Computed values

With r²SCAN, we obtain for Mn3Co8Si5 (space group #221) an interband ε2 (0.5 eV) of 64, an interband ε2 (0.75 eV) of 19, an interband ε2 (1 eV) of 12, an interband ε2 (1.25 eV) of 9.9, an interband ε2 (1.5 eV) of 8.5 and an interband ε2 (2 eV) of 14.